Computed values

the intermediate in the aqueous cleavage of the Ge-Ge bond of GeH2(GeH3)-GeH3 (a cluster model of germanium) by water, 4 further explicit waters, in pure water, direct path with no adduct; at this point: with the bond broken and a new group on the center by ωB97M-V/SMD//B3LYP-D4 → intrinsic atomic orbital charge on the central Ge 0.69 e, intrinsic atomic orbital charge on the leaving Ge -0.33 e, Ge-O Wiberg bond order (new bond) 0.70
fourth transition state in the aqueous oxidation of the Ge-Si bond of Ge(SiH3)F2-SiH3 (a cluster model of SiGe) by HO2⁻, 3 further explicit waters, etchant at 1 mol/L, multistep oxidation; at this point: Ge-O forms and O-O breaks by ωB97M-V/SMD//B3LYP-D4 → intrinsic atomic orbital charge on the central Ge 0.59 e, intrinsic atomic orbital charge on the leaving Si 1.03 e, Ge-O Wiberg bond order (forming bond) 0.19
second intermediate in the aqueous cleavage of the Ge-Ge bond of Ge(GeH3)(OH)F-GeH3 (a cluster model of germanium) by HF2⁻, 3 further explicit waters, etchant at 1 mol/L, associative path; at this point: with the bond broken and a new group on the center by ωB97M-V/SMD//B3LYP-D4 → intrinsic atomic orbital charge on the central Ge 1.43 e, intrinsic atomic orbital charge on the leaving Ge -0.39 e